Relaxed structures from a DFT study of Zn on Hf's site near the interface of amorphous HfO2 on amorphous InGaZnO4

They can include metastable forms and reference structures, such as a clean host or a free molecule. Learned potentials proposed many of the starting structures, and made any amorphous part.

A periodic cell (Ga20Hf39In20O160Zn21, charge +2), relaxed in HSE06:
260
Lattice="11 0 0 0 11 0 0 0 26.3517" pbc="T T T"
O 9.159 9.411 0.07
O 5.003 0.396 0.219
In 1.595 9.297 0.239
O 7.798 1.119 0.273
O 6.058 8.555 0.295
O 4.269 5.88 0.476
Ga 0.774 4.443 0.697
O 3.392 8.427 0.67
In 9.528 2.219 0.947
O 10.212 5.618 0.88
Zn 4.973 2.331 1.031
O 0.124 7.947 1.131
Zn 6.771 7.332 1.703
O 7.073 5.322 1.791
In 4.889 9.55 1.788
In 1.716 1.115 1.913
O 0.526 2.875 1.937
O 1.721 5.432 2.001
In 9.733 9.58 2.03
O 0.854 10.253 1.974
Zn 7.287 0.852 2.09
O 3.361 2.299 2.093
Ga 8.902 5.542 2.252
In 3.579 6.573 2.331
O 8.587 7.522 2.336
Ga 0.592 6.853 2.54
O 9.253 0.782 2.734
O 5.971 2.134 2.71
O 9.046 3.637 2.719
O 6.638 10.229 2.82
O 3.485 10.674 2.797
Zn 2.793 3.882 2.941
O 5.228 7.724 2.907
Zn 6.197 4.099 3.135
O 1.985 7.894 3.143
O 4.435 4.808 3.471
Ga 1.988 9.736 3.55
O 10.335 5.979 3.62
Zn 4.303 1.315 3.671
In 10.951 3.883 3.777
O 10.059 9.26 4.04
O 1.28 0.619 4.106
Zn 8.358 2.385 4.206
O 1.783 4.044 4.575
O 7.528 5.961 4.615
In 8.922 7.575 4.62
Ga 6.853 10.266 4.641
In 10.249 0.255 4.725
In 5.631 7.101 4.883
O 6.836 3.28 4.99
O 3.534 6.617 4.989
O 10.132 2.573 5.196
O 7.124 8.577 5.206
O 2.486 9.574 5.323
O 8.126 0.489 5.381
O 3.742 2.185 5.407
O 5.372 0.032 5.457
In 3.521 4.558 5.635
Zn 5.569 2.05 5.992
Ga 7.188 4.785 5.993
Ga 2.899 7.94 6.038
In 2.143 0.654 6.082
O 5.518 5.445 6.398
O 0.158 10.693 6.535
O 9.758 7.47 6.554
O 4.672 8.284 6.721
Ga 10.621 3.032 6.948
Zn 0.178 8.768 6.945
Ga 4.889 10.084 7.006
Ga 7.877 0.688 7.28
O 1.674 7.485 7.275
O 0.009 4.748 7.433
O 8.306 4.773 7.442
O 1.062 1.942 7.512
O 6.638 2.087 7.59
O 3.036 4.457 7.649
Ga 9.678 6.039 7.658
O 3.289 10.754 7.701
O 9.309 2.05 7.846
Zn 5.455 6.824 7.815
Zn 1.667 5.74 8.133
O 6.304 10.507 8.098
O 8.891 10.432 8.157
In 10.689 0.469 8.61
Zn 2.283 2.933 8.631
O 7.187 7.169 8.652
O 0.635 9.454 8.857
In 7.888 3.294 8.965
In 7.697 9.08 9.1
Zn 5.603 1.201 9.176
Ga 2.453 9.945 9.186
O 4.145 2.606 9.324
O 4.556 6.217 9.406
O 10.25 6.649 9.384
Ga 4.494 4.376 9.705
O 3.706 8.804 9.9
O 6.352 4.418 10.126
O 2.094 5.721 10.108
Ga 10.933 8.304 10.144
O 1.917 0.284 10.267
O 7.152 1.786 10.3
O 1.591 2.877 10.509
O 10.065 0.969 10.555
O 9.086 3.879 10.581
In 6.438 6.628 10.582
Ga 3.166 7.141 10.599
O 9.294 8.987 10.666
O 4.826 0.409 10.76
Ga 9.665 5.608 10.815
O 6.5 8.85 10.84
In 3.251 1.679 11.16
O 1.444 8.09 11.196
Ga 4.878 9.665 11.151
In 8.277 0.486 11.412
Ga 1.765 4.431 11.432
Zn 0.561 0.335 11.613
O 3.764 4.115 11.552
O 8.244 6.396 11.639
Zn 6.854 3.254 11.748
O 0.022 5.034 11.927
O 4.625 6.832 11.908
In 9.898 3.085 12.393
In 8.814 8.492 12.688
O 0.026 9.823 12.72
Ga 4.509 5.233 12.803
O 8.056 2.096 12.899
O 4.378 9.428 12.868
O 6.179 4.463 13.147
Ga 1.065 8.305 13.058
O 8.029 10.467 13.149
O 2.929 1.041 13.168
O 0.127 1.621 13.158
O 1.676 3.974 13.37
O 10.478 7.318 13.367
O 2.043 6.704 13.506
Zn 7.806 5.741 13.599
Zn 5.64 8.236 13.584
O 7.348 7.608 13.789
O 9.482 4.511 13.944
Hf 0.325 5.577 14.072
Zn 3.371 10.349 14.203
Zn 10.644 10.894 14.183
Hf 1.808 2.241 14.318
O 4.216 5.47 14.612
Hf 7.698 0.95 14.745
O 1.897 8.895 14.766
O 5.947 2.272 15.143
Hf 2.991 7.095 15.291
O 4.737 8.109 15.338
Hf 5.62 4.227 15.378
O 9.302 0.034 15.507
O 0.984 0.335 15.616
O 7.299 5.211 15.552
O 8.779 2.432 15.779
O 3.26 2.716 15.753
O 0.541 2.87 15.769
O 10.274 6.011 15.821
O 1.718 5.522 15.876
O 6.407 10.861 15.863
Hf 9.083 4.401 16.14
O 3.84 10.646 16.068
Hf 4.747 1.313 16.533
Hf 10.387 1.378 16.726
Hf 5.691 9.151 16.788
Hf 1.171 9.645 16.79
O 7.362 8.099 17.001
O 2.273 7.805 17.13
O 10.686 8.212 17.167
Hf 1.891 3.442 17.324
O 5.417 4.37 17.349
Hf 0.54 6.357 17.412
O 10.807 4.248 17.579
O 8.236 4.724 17.939
O 10.493 10.612 17.854
O 4.948 7.461 17.953
O 5.912 1.538 18.13
O 1.072 1.876 18.249
Hf 6.624 6.192 18.178
Hf 8.941 8.784 18.151
O 3.493 2.373 18.264
O 2.289 10.23 18.288
O 9.361 1.981 18.384
O 2.032 5.174 18.55
O 5.076 9.949 18.622
O 7.925 10.44 18.646
Hf 3.461 8.51 19.047
Hf 5.201 3.274 19.185
O 8.053 7.221 19.22
Hf 9.736 3.833 19.282
O 10.513 6.088 19.297
Hf 2.512 0.864 19.606
Hf 9.582 0.421 19.672
O 5.731 5.373 19.742
O 1.597 7.795 19.724
Hf 6.248 0.262 19.813
O 9.908 8.963 19.995
O 6.752 2.53 20.296
O 4.491 1.288 20.375
Hf 1.302 5.787 20.359
O 0.506 0.262 20.497
O 8.527 4.784 20.55
O 0.386 4 20.629
O 2.911 9.96 20.628
O 4.183 7.628 20.734
O 9.579 2.253 20.846
O 4.12 3.849 20.819
Hf 9.174 6.69 20.891
O 8.037 0.189 20.984
Hf 0.724 9.213 21.059
O 2.219 2.005 21.335
O 5.969 9.916 21.542
Hf 4.611 5.715 21.615
Hf 7.556 3.495 21.83
O 0.065 7.026 21.753
Hf 0.325 2.275 21.861
O 7.804 7.79 21.871
O 2.462 5.924 21.994
Hf 4.152 9.201 22.239
Hf 4.069 2.347 22.308
O 6.431 5.129 22.337
Hf 7.944 9.761 22.366
O 10.102 9.85 22.441
O 1.974 8.699 22.635
O 4.045 0.239 22.829
O 8.877 5.562 22.857
O 6.104 2.34 23.045
O 5.141 7.451 23.136
O 4.082 4.3 23.244
O 8.631 2.882 23.433
Hf 1.43 6.961 23.418
O 0.446 0.877 23.478
O 0.322 3.473 23.489
Hf 7.199 6.622 23.537
O 8.213 0.12 24.064
O 8.806 8.485 24.129
O 3.053 2.096 24.211
O 7.371 8.657 24.287
Hf 9.596 4.478 24.442
Hf 10.193 10.496 24.416
O 3.855 9.27 24.464
Hf 7.247 2.009 24.74
O 10.974 6.151 24.655
O 2.922 6.455 24.686
Hf 3.771 0.238 24.79
Hf 1.06 2.153 24.968
O 5.799 5.904 24.953
O 0.358 8.8 24.95
Hf 3.914 4.513 25.193
O 5.782 0.303 25.337
O 8.365 6.165 25.315
Hf 4.532 7.514 25.387
O 8.166 3.551 25.743
O 5.456 3.202 25.782
O 10.629 0.891 25.91
O 10.679 3.418 25.913
Hf 9.912 7.385 25.882
Zn 7.358 9.97 25.907
O 2.178 3.794 25.983
O 2.168 0.386 26.084
Zn 6.815 4.873 26.274

A periodic cell (Ga20Hf39In20O160Zn21), relaxed in HSE06:
260
Lattice="11 0 0 0 11 0 0 0 26.3517" pbc="T T T"
O 5.141 0.393 0.246
O 5.964 8.321 0.231
In 1.666 9.311 0.25
O 7.889 1.674 0.266
O 4.335 5.745 0.438
O 3.424 8.345 0.643
Ga 0.832 4.392 0.672
O 10.335 5.6 0.858
Zn 5.172 2.372 1.005
In 9.712 2.187 1.054
O 0.167 7.97 1.176
O 7.585 9.943 1.441
Zn 6.881 7.295 1.595
O 7.17 5.295 1.695
In 9.602 9.509 1.845
In 5.094 9.581 1.767
In 1.875 1.077 1.873
O 0.671 2.867 1.942
O 0.777 10.3 1.899
Zn 7.322 0.762 1.977
O 1.811 5.409 1.974
O 3.535 2.283 2.087
Ga 8.994 5.524 2.217
In 3.636 6.667 2.163
O 8.675 7.425 2.301
Ga 0.677 6.839 2.53
O 6.226 2.289 2.618
O 3.384 10.573 2.583
O 9.207 3.719 2.738
O 9.26 0.952 2.779
O 5.336 7.731 2.825
Zn 2.96 3.887 2.897
Zn 6.277 4.17 3.083
O 2.059 7.877 3.116
O 5.906 10.771 3.392
Zn 4.5 1.168 3.533
O 4.539 4.903 3.523
Ga 1.945 9.712 3.473
O 10.469 5.99 3.645
In 0.101 3.905 3.8
O 10.096 9.271 3.894
O 1.296 0.615 4.063
Zn 8.36 2.404 4.064
O 7.625 5.955 4.544
In 9.04 7.58 4.535
In 10.274 0.256 4.587
O 1.977 4.037 4.577
In 5.745 7.145 4.774
Ga 6.882 10.344 4.845
O 3.656 6.805 5.012
O 6.882 3.259 5.067
O 7.23 8.597 5.064
O 10.229 2.643 5.191
O 8.248 0.594 5.298
O 3.836 1.79 5.292
O 2.385 9.567 5.296
In 3.637 4.798 5.569
Ga 7.273 4.815 5.943
In 2.151 0.637 6.023
Zn 5.503 2.131 6.063
Ga 3.015 8.067 6.119
O 6.008 0.068 6.328
O 5.639 5.571 6.354
O 9.867 7.47 6.487
O 0.074 10.656 6.479
O 4.755 8.445 6.78
Ga 10.664 3.038 6.941
Zn 0.307 8.742 6.861
Ga 7.766 0.916 7.119
O 1.782 7.476 7.328
O 0.079 4.757 7.439
O 8.341 4.867 7.439
Ga 4.909 10.128 7.473
O 1.04 1.897 7.55
O 3.266 4.519 7.587
Ga 9.756 6.071 7.621
O 6.513 2.208 7.718
O 3.178 10.739 7.705
O 9.237 2.136 7.77
Zn 5.565 6.946 7.755
Zn 1.741 5.647 8.085
O 8.509 10.547 8.095
In 10.446 0.367 8.406
O 7.203 7.256 8.718
In 7.826 3.421 8.945
O 0.602 9.514 8.868
O 5.783 10.395 9.042
Zn 2.041 2.261 9.133
Ga 2.391 10.002 9.238
Ga 4.198 4.529 9.267
O 4.519 6.42 9.29
In 7.572 9.168 9.286
O 10.262 6.663 9.352
Zn 5.517 1.379 9.451
O 3.946 2.68 9.535
O 6.115 4.458 10.017
O 3.632 8.896 9.998
O 2.387 5.414 10.108
Ga 10.904 8.327 10.116
O 2.149 0.469 10.259
O 7.195 1.932 10.297
O 10.12 0.88 10.371
O 9.024 3.95 10.614
In 6.333 6.573 10.567
Ga 3.161 7.135 10.568
O 9.271 8.996 10.628
Ga 9.621 5.68 10.797
O 1.365 2.76 10.914
O 1.4 7.888 11.1
O 6.473 8.752 11.091
Ga 4.917 9.834 11.094
O 5.02 0.662 11.282
In 8.374 0.666 11.371
Zn 0.658 0.595 11.551
In 3.372 1.844 11.552
Ga 1.694 4.408 11.621
O 8.173 6.416 11.632
Zn 6.775 3.34 11.704
O 10.995 5.207 11.916
O 4.546 6.728 11.896
O 3.479 3.917 12.136
In 9.864 3.244 12.49
In 8.578 8.435 12.563
O 0.281 9.934 12.559
O 4.227 9.415 12.769
O 7.941 2.164 12.892
Ga 4.456 5.206 12.897
Ga 1.046 8.313 12.977
O 8.089 10.501 13.005
O 10.775 1.554 13.171
O 6.178 4.515 13.159
O 2.628 1.016 13.297
O 10.383 7.473 13.372
O 2.002 6.678 13.46
Zn 5.506 8.237 13.465
O 1.152 3.898 13.588
Zn 7.749 5.791 13.734
O 7.214 7.628 13.84
Zn 10.276 10.721 13.945
O 9.383 4.604 14.002
Hf 0.224 5.712 14.14
Zn 3.269 10.32 14.132
Hf 1.429 2.106 14.463
Hf 7.425 0.967 14.62
O 4.252 5.497 14.722
O 1.844 8.843 14.733
O 5.654 2.249 15.076
Hf 2.986 7.123 15.265
O 4.708 8.199 15.303
Hf 5.669 4.225 15.405
O 8.962 10.885 15.378
O 0.659 0.307 15.499
O 8.434 2.353 15.711
O 7.342 5.189 15.686
O 6.088 10.822 15.704
O 2.873 2.605 15.837
O 1.643 5.649 15.836
O 0.095 2.783 15.931
O 10.201 5.996 15.925
O 3.335 10.738 16.035
Hf 9.185 4.258 16.21
Hf 4.524 1.245 16.521
Hf 9.998 1.148 16.571
Hf 5.855 9.02 16.743
Hf 1.3 9.724 16.698
O 7.526 8.024 16.921
O 2.406 7.85 17.122
O 10.81 8.239 17.136
O 5.385 4.277 17.337
Hf 1.756 3.338 17.472
Hf 0.598 6.391 17.458
O 10.872 4.319 17.665
O 10.476 10.583 17.796
O 5.101 7.397 17.882
O 5.859 1.474 18.029
O 8.3 4.595 17.976
Hf 9.04 8.728 18.131
O 3.473 2.272 18.243
Hf 6.742 6.087 18.15
O 9.323 1.952 18.291
O 2.242 10.246 18.334
O 5.088 9.92 18.456
O 7.95 10.371 18.537
O 1.04 1.956 18.641
O 2.094 5.128 18.557
Hf 3.553 8.489 18.961
Hf 5.213 3.2 19.148
O 8.122 7.163 19.196
Hf 9.811 3.744 19.317
O 10.578 6.116 19.334
Hf 9.662 0.367 19.637
O 1.667 7.745 19.643
Hf 6.31 0.232 19.721
Hf 2.561 0.831 19.66
O 5.829 5.279 19.695
O 9.977 8.98 19.968
O 6.81 2.489 20.206
O 4.549 1.266 20.344
Hf 1.365 5.739 20.381
O 0.522 0.14 20.606
O 8.634 4.727 20.586
O 4.252 7.581 20.607
O 3.004 9.905 20.573
O 9.725 2.145 20.715
O 0.419 4.003 20.721
O 4.154 3.812 20.782
O 8.081 0.155 20.898
Hf 9.235 6.671 20.921
Hf 0.838 9.093 20.962
O 2.274 1.938 21.388
O 5.959 9.892 21.352
Hf 4.661 5.717 21.58
O 0.158 7.057 21.73
Hf 7.493 3.507 21.783
O 7.879 7.83 21.837
Hf 0.373 2.178 21.857
O 2.533 5.95 21.98
Hf 4.201 9.18 22.188
Hf 4.126 2.334 22.302
O 6.492 5.184 22.298
Hf 7.854 9.777 22.402
O 2.069 8.717 22.552
O 9.924 9.577 22.664
O 4.177 0.219 22.823
O 8.951 5.702 22.851
O 6.158 2.341 22.991
O 5.022 7.37 23.018
O 8.788 2.827 23.177
O 4.128 4.272 23.194
Hf 1.51 7.018 23.445
O 0.502 0.814 23.473
O 0.438 3.389 23.473
Hf 7.217 6.761 23.553
O 7.069 8.793 24.037
O 8.34 0.217 24.059
O 3.142 2.068 24.209
Hf 9.731 4.424 24.214
O 3.894 9.268 24.442
Hf 10.224 10.475 24.43
O 0.093 6.02 24.563
Hf 7.38 2.064 24.686
O 2.931 6.373 24.699
Hf 3.931 0.229 24.791
O 5.824 5.929 24.873
O 0.636 8.609 24.875
Hf 1.122 2.087 24.978
Hf 3.926 4.458 25.147
O 8.07 3.91 25.216
O 8.431 6.612 25.251
Hf 4.547 7.495 25.308
O 5.944 0.3 25.38
O 5.492 3.204 25.709
Zn 7.404 9.548 25.82
O 10.658 3.39 25.88
Hf 10.169 7.275 25.855
O 10.744 0.848 25.961
O 2.203 3.719 25.962
O 9.415 9.248 25.957
O 2.289 0.367 26.052
Zn 6.755 4.882 26.216

A periodic cell (Ga20Hf39In20O160Zn21), relaxed in HSE06:
260
Lattice="11 0 0 0 11 0 0 0 26.3517" pbc="T T T"
O 7.883 1.554 0.179
O 5.929 8.447 0.292
In 1.575 9.396 0.266
O 4.214 5.849 0.431
O 8.526 9.72 0.377
O 4.981 0.308 0.648
Ga 0.69 4.356 0.738
O 3.29 8.374 0.711
O 10.215 5.597 0.922
In 9.671 2.037 1.048
Zn 4.855 2.234 1.105
O 0.009 8.025 1.264
Zn 6.904 0.68 1.53
O 7.07 5.31 1.719
Zn 6.755 7.334 1.656
In 4.782 9.569 1.806
In 1.814 1.062 2.024
O 0.546 2.814 1.994
O 1.665 5.42 1.999
O 0.801 10.269 2.041
In 3.509 6.621 2.203
In 9.636 9.555 2.152
O 3.382 2.303 2.345
Ga 8.857 5.537 2.301
O 8.528 7.519 2.43
Ga 0.547 6.835 2.598
O 9.049 3.643 2.715
O 9.236 0.774 2.779
O 6.099 2.099 2.766
O 6.667 10.222 2.763
O 5.168 7.714 2.879
Zn 2.749 3.957 3.002
Zn 6.109 4.111 3.036
O 3.394 10.57 3.034
O 1.948 7.847 3.205
O 4.417 4.9 3.47
O 10.291 5.962 3.662
Ga 1.848 9.67 3.676
Zn 4.329 1.226 3.782
Zn 8.009 2.226 3.775
In 10.878 3.845 3.836
O 1.24 0.61 4.2
O 10.024 9.303 4.152
O 1.723 4.088 4.634
O 7.497 5.971 4.58
Ga 6.822 10.273 4.578
In 8.859 7.605 4.662
In 10.152 0.368 4.761
In 5.553 7.037 4.805
O 6.822 3.283 4.958
O 3.483 6.564 5.146
O 7.023 8.576 5.196
O 10.117 2.562 5.256
O 5.316 0.073 5.386
O 8.029 0.492 5.396
O 3.708 2.249 5.488
O 2.072 9.393 5.513
In 3.494 4.513 5.686
Ga 7.2 4.771 5.935
Zn 5.564 2.124 5.962
In 2.035 0.732 6.143
Ga 2.859 7.873 6.197
O 5.537 5.429 6.415
O 9.82 7.521 6.538
O 0.041 10.806 6.585
O 4.629 8.371 6.693
Zn 0.292 8.841 6.826
Ga 10.564 3.056 6.973
Ga 4.855 10.163 6.97
Ga 7.794 0.771 7.272
O 8.323 4.83 7.391
O 0.004 4.759 7.471
O 1.683 7.439 7.502
O 1.01 1.997 7.606
O 6.543 2.155 7.601
Ga 9.699 6.092 7.636
Zn 5.566 6.947 7.697
O 3.249 10.819 7.659
O 3.074 4.386 7.754
O 9.221 2.114 7.87
O 6.208 10.582 8.122
Zn 1.629 5.654 8.218
O 8.776 10.511 8.176
In 10.587 0.483 8.593
O 7.244 7.201 8.62
Zn 2.162 2.751 8.917
In 7.801 3.41 8.921
O 0.665 9.56 8.858
In 7.648 9.125 9.102
Zn 5.516 1.281 9.228
O 4.524 6.424 9.223
Ga 2.471 10.044 9.209
Ga 4.262 4.551 9.308
O 10.29 6.646 9.362
O 4.059 2.679 9.493
O 6.156 4.499 9.982
O 3.689 8.906 9.977
Ga 10.957 8.333 10.06
O 7.112 1.907 10.245
O 2.406 5.445 10.151
O 2.073 0.421 10.281
O 10.066 0.999 10.529
In 6.37 6.62 10.522
Ga 3.185 7.142 10.527
O 8.966 3.958 10.623
O 9.315 8.99 10.584
O 1.463 2.824 10.762
Ga 9.652 5.663 10.811
O 6.48 8.83 10.83
O 4.931 0.485 10.932
O 1.444 7.924 11.083
Ga 4.896 9.704 11.212
In 8.245 0.609 11.339
In 3.359 1.793 11.38
Zn 0.649 0.535 11.581
Ga 1.773 4.389 11.638
O 8.204 6.454 11.601
Zn 6.791 3.368 11.659
O 4.589 6.752 11.809
O 0.027 5.129 11.904
O 3.598 3.905 12.056
In 9.854 3.167 12.423
In 8.723 8.461 12.539
O 0.223 9.88 12.574
Ga 4.506 5.248 12.843
O 7.929 2.137 12.857
O 4.425 9.439 12.941
Ga 1.096 8.29 12.964
O 7.928 10.464 12.979
O 6.224 4.539 13.121
O 2.732 1.038 13.242
O 10.884 1.58 13.192
O 10.458 7.417 13.344
O 2.08 6.694 13.442
O 1.33 3.911 13.565
Zn 7.812 5.779 13.666
O 7.382 7.647 13.823
Zn 5.741 8.44 13.83
O 9.468 4.56 13.959
Zn 10.387 10.746 13.995
Hf 0.31 5.678 14.108
Zn 3.307 10.37 14.177
Hf 1.544 2.128 14.444
Hf 7.428 0.954 14.601
O 4.327 5.56 14.675
O 1.927 8.874 14.706
O 5.687 2.259 15.095
Hf 3.079 7.179 15.269
O 8.994 10.894 15.317
Hf 5.694 4.243 15.387
O 0.707 0.309 15.491
O 4.806 8.243 15.514
O 7.402 5.138 15.592
O 8.489 2.351 15.665
O 6.098 10.825 15.725
O 1.729 5.689 15.813
O 2.954 2.636 15.856
O 0.186 2.794 15.905
O 10.273 5.975 15.882
O 3.301 10.804 16.073
Hf 9.215 4.269 16.155
Hf 10.031 1.18 16.514
Hf 4.564 1.253 16.556
Hf 1.353 9.733 16.711
O 7.571 7.814 16.907
Hf 6.044 9.113 16.999
O 2.452 7.87 17.138
O 10.848 8.239 17.091
O 5.448 4.364 17.337
Hf 0.646 6.395 17.414
Hf 1.793 3.326 17.482
O 10.915 4.316 17.658
O 10.409 10.585 17.729
O 8.339 4.608 17.933
O 5.92 1.549 18.046
O 5.207 7.529 18.074
Hf 9.053 8.671 18.093
O 9.339 1.933 18.249
Hf 6.789 6.107 18.161
O 3.508 2.297 18.282
O 7.598 10.081 18.264
O 2.188 10.256 18.396
O 2.132 5.13 18.549
O 4.957 10.082 18.516
O 1.049 1.93 18.635
Hf 3.569 8.54 19.042
Hf 5.253 3.271 19.186
O 8.184 7.164 19.23
Hf 9.827 3.719 19.27
O 10.627 6.178 19.298
Hf 9.882 0.385 19.601
Hf 6.316 0.29 19.69
Hf 2.615 0.849 19.712
O 5.856 5.311 19.727
O 1.713 7.774 19.704
O 10.042 9.115 19.869
O 6.861 2.561 20.223
O 4.601 1.311 20.394
Hf 1.397 5.774 20.355
O 8.661 4.727 20.523
O 8.176 0.069 20.643
O 0.637 0.185 20.642
O 3.037 9.952 20.643
O 9.832 2.132 20.664
O 0.405 4.066 20.726
O 4.278 7.644 20.703
O 4.2 3.858 20.831
Hf 9.278 6.613 20.918
Hf 0.845 9.131 21.024
O 2.309 2.039 21.396
O 6.021 9.984 21.432
Hf 4.654 5.771 21.623
O 0.166 7.047 21.731
Hf 7.508 3.624 21.798
O 7.961 7.819 21.805
Hf 0.411 2.286 21.886
O 2.531 5.951 21.989
O 6.483 5.277 22.322
Hf 4.22 9.279 22.295
Hf 7.946 9.763 22.261
Hf 4.152 2.375 22.368
O 10.156 9.555 22.489
O 2.1 8.719 22.622
O 8.931 5.641 22.838
O 4.085 0.293 22.905
O 6.216 2.442 22.95
O 8.907 2.842 23.056
O 5.046 7.438 23.118
O 4.145 4.31 23.255
Hf 1.493 7 23.439
O 0.648 0.857 23.46
O 0.487 3.424 23.547
Hf 7.221 6.79 23.583
O 8.6 0.217 23.796
O 7.253 8.818 23.947
Hf 9.701 4.397 24.24
Hf 10.41 10.469 24.259
O 3.228 2.168 24.366
Hf 7.503 1.868 24.489
O 0.091 6 24.621
O 4.01 9.353 24.557
O 2.907 6.402 24.686
O 6.127 0.419 24.765
O 0.595 8.612 24.901
Hf 4.129 0.321 24.954
Hf 1.172 2.083 25.046
O 5.876 6.004 24.971
O 7.995 3.807 25.124
Hf 3.83 4.442 25.211
O 8.46 6.554 25.245
Hf 4.512 7.48 25.367
Zn 6.876 9.787 25.537
O 9.491 9.255 25.789
O 10.779 0.764 25.923
O 10.582 3.326 25.92
Hf 10.149 7.217 25.898
O 5.302 3.326 26.015
O 2.111 3.739 26.066
O 2.323 0.426 26.186
Zn 6.732 4.752 26.221
